Simulation summary

formula  symmetry  case  functional  remark  result
SnCd2Br6  C2/m  Cd-site In, 1 in 8  DFT (LDA)  -  net spin moment of the cell 1 μB; largest spin moment on one atom 0.482 μB
MgGeP2O8  C2/m  neutral Mg on the Ge site, 48-atom cell  r2SCAN+D3(BJ)  -  net spin moment of the cell 2 μB; largest spin moment on one atom 0.339 μB
scheelite-type calcium tungsten oxide  -  Ca-site Hf, 25% Hf  MS0  doubtful: the moment doesn't fit the electron count, so bands are partly filled on this k-mesh  net spin moment of the cell 1.112 μB; largest spin moment on one atom 0.743 μB
Fe3Ti2Sb2  R3m  Sb-site Se (13-fold site), 1 in 8  MGGAC  doubtful: the moment doesn't fit the electron count, so bands are partly filled on this k-mesh  net spin moment of the cell 15.59 μB; largest spin moment on one atom 2.570 μB
rock salt barium monoxide  -  O-site P, 1 in 16  DFT-r2SCAN  -  net spin moment of the cell 1 μB
Li6S2Se  C2/m  S-site As, 1 in 8  PBEsol+D3(BJ)  -  net spin moment of the cell 1 μB; largest spin moment on one atom 0.240 μB
CuRb2Br3  Pnma  Br-site S (site 1 of 3), 1 in 24  DFT-r2SCAN  -  net spin moment of the cell 1 μB; largest spin moment on one atom 0.318 μB
Rb4CsI5  Immm  I-site Se (site 1 of 3), 1 in 15  DFT-PBEsol  -  net spin moment of the cell 1 μB
wolframite-type nickel(II) molybdate  P2/c  Mo-site Cu, 1 in 4  DFT-r2SCAN  not the ground state; doubtful: the moment doesn't fit the electron count, so bands are partly filled on this k-mesh  net spin moment of the cell 5.519 μB; largest spin moment on one atom 1.300 μB
Mo2SSe2Te  -  Te-site Sb in a sheet, 25% Sb  TASK  -  net spin moment of the cell 1 μB; largest spin moment on one atom 0.333 μB
CrSrF5  C2/c  neutral native F interstitial, 28-atom cell  DFT-r2SCAN  -  net spin moment of the cell 11 μB; largest spin moment on one atom 2.491 μB
Ti2GeO6  C2/c  Ga substituting for Ge, 1 in 4  mBEEF  -  net spin moment of the cell 1 μB; largest spin moment on one atom 0.182 μB
MgO  Fm-3m  Ga substituting for Mg, 1 in 16  mBJ  -  net spin moment of the cell 1 μB; largest spin moment on one atom 0.470 μB
Al3GaIn2N6  Pm  N-site Si (site 2 of 6), 8.33% Si  DFT-PBEsol  doubtful  net spin moment of the cell 0.500 μB; largest spin moment on one atom 0.124 μB
C2A (Ca2Al2O5)  Ima2  O-site As (site 1 of 3), 5% As  DFT-PBEsol  -  net spin moment of the cell 1 μB; largest spin moment on one atom 0.385 μB
ScGeTaO6  P42nm  Sc-site Pb, 1 in 4  DFT-PBEsol  doubtful  net spin moment of the cell 0.500 μB; largest spin moment on one atom 0.095 μB
cubic BaSnO3  Pm-3m  Cr substituting for Sn, 1 in 8  TPSS  -  net spin moment of the cell 2 μB; largest spin moment on one atom 1.985 μB
RhSrKH6  F-43m  neutral Rh monovacancy, 36-atom cell  DFT-r2SCAN  doubtful  net spin moment of the cell 0.407 μB; largest spin moment on one atom 0.043 μB
Ga2PAs  Pmc21  neutral As vacancy (site 1 of 2), 32-atom cell  DFT (LDA)  doubtful  net spin moment of the cell 0.279 μB; largest spin moment on one atom 0.026 μB
AlGaN2  P4/nmm  neutral Al monovacancy, 32-atom cell  r2SCAN+D3(BJ)-ATM  -  net spin moment of the cell 2.971 μB; largest spin moment on one atom 0.479 μB
LaRb3Cl6  R-3  Cl-site Se, 1 in 18  AM05  -  net spin moment of the cell 1 μB; largest spin moment on one atom 0.497 μB
monoclinic CaGe2O5  -  Ge-site Mg (4-fold site), 25% Mg  DFT-r2SCAN  -  net spin moment of the cell 2 μB; largest spin moment on one atom 0.570 μB
Rb3CrH6  Fm-3m  neutral Cr vacancy, 40-atom cell  DFT-PBEsol  -  net spin moment of the cell 8.001 μB; largest spin moment on one atom 2.110 μB
pyrite-type lead(IV) oxide  Pa-3  Pb-site Zn, 25% Zn  DFT (LDA)  -  net spin moment of the cell 2.016 μB; largest spin moment on one atom 0.355 μB